GGA-PBEsol gives Sn3AgAu4Sr2 [P-4m2] (biaxially strained by +1% in the (001) plane) a D(E) averaged from about 0.2 eV below to about 0.2 eV above EF of 0.358 states/eV per atom, an elastic strain energy of 0.848 meV atom⁻¹ and a half-trace of the in-plane stress tensor (compression negative) of 0.610 GPa. PET-OMat-S (machine-learned potential) predicts that AuPdV [Pmmm] (-2% uniaxial deformation along [001]) has an atomic volume of 15.1 A^3/atom. r²SCAN gives NiPdTi2Si4 [Pm] (-1.2% uniaxial deformation along [010]) an a-axis lattice constant of 5.022 Å, a cell length b of 3.783 Å, a c lattice constant of 5.738 Å, a D_calc of 5.689 g/cm3, an average distance from each atom to its closest neighbor of 2.460 Å and a minimum first-shell coordination distance d_min of Si of 2.388 Å. MACE-MPA-0 (machine-learned potential) gives Ti2LaKO6 [Amm2] an E_f of -3.20 eV per atom. r²SCAN predicts that Pd8Te [I4/mmm] (+0.75% uniaxial deformation along [110]) has a D(E) averaged from about 0.2 eV below to about 0.2 eV above EF of 1.006 states/eV per atom, an elastic strain energy of 0.056 meV atom⁻¹ and an applied uniaxial stress (σ > 0 for tension) of 0.161 GPa. PET-MAD-S 1.6 (machine-learned potential) gives LuLa5Sb6 [C2/m] a bulk elastic modulus of 49 GPa. HSE predicts that Al4Ga2AsSb5 [P3m1] has an E_f of -0.31 eV per atom. r²SCAN gives Bi3Pd8Sr4Sb [Fmm2] (ε_biax = +3% in the (010) plane, all other strains zero) a D(E) averaged from about 0.4 eV below to about 0.4 eV above EF of 0.410 states/eV per atom, an elastic strain energy of 14.95 meV atom⁻¹ and a half-trace of the in-plane stress tensor (compression negative) of 3.078 GPa. mBEEF gives Zn8Au3 [C2/m] a D(E) averaged from about 0.4 eV below to about 0.4 eV above EF of 0.197 states/eV per atom. GGA-PBEsol gives CrFeRhGe [F-43m] a D_calc of 9.507 g/cm3, an average distance from each atom to its closest neighbor of 2.524 Å, an a-axis lattice constant of 5.828 Å and a Cr-site bond length averaged over the 8 nearest neighbours of 2.524 Å. MACE-MPA-0 (machine-learned potential) predicts that MnRh2Al4 [P4/mmm] has an atomic volume of 14.7 A^3/atom. In the lab, Y2Si2O7 (phase not stated) shows a density of 4.06 g/cm³. r²SCAN gives Y2Si2O7 [Fd-3m] a D_calc of 5.166 g/cm3, an average distance from each atom to its closest neighbor of 1.896 Å, an a-axis lattice constant of 9.618 Å and an Y-site bond length averaged over the 2 nearest neighbours of 2.082 Å. Experimentally, In5CuS4Se4 (phase not stated) has a band gap of 1.3 eV (film, spray pyrolysis). M06 gives In5CuS4Se4 [P-42m] a computed E_gap of 1.88 eV. MS-B86bl predicts that delafossite CoPtO2 has a D(E) averaged from about 0.2 eV below to about 0.2 eV above EF of 0.138 states/eV per atom. r²SCAN+SOC gives ZrScZn4 [P63mc] a D(E) averaged from about 0.4 eV below to about 0.4 eV above EF of 0.875 states/eV per atom. SevenNet-0 (machine-learned potential) gives Fe6CoPt2Rh [P4mm] a Hill-averaged shear modulus GH of 39.66 GPa, a VRH Young's modulus of 95.77 GPa, an elastic modulus C11 of 82.18 GPa, an elastic modulus C12 of 22.22 GPa, an elastic modulus C13 of 48.23 GPa and an elastic modulus C33 of 112.5 GPa.